With r²SCAN, we obtain for O vacancy with added H near the amorphous SiO$_{2}$/amorphous InGaZnO$_{4}$ interface (distance from interface 1 into the amorphous InGaZnO$_{4}$: 6.4 Å) (remark: one site in one model; a nearby site is lower; a lower state of another sort isn't counted; a lower structure may be missing; the passivant doesn't stay bonded at the defect; includes a wider rearrangement of the stack; an unsure charge correction; not checked against measurements) a passivation reaction energy at the midgap Fermi level of amorphous InGaZnO$_{4}$, chemical potential set by H$_{2}$ molecules (negative if exothermic) of -2.27 eV.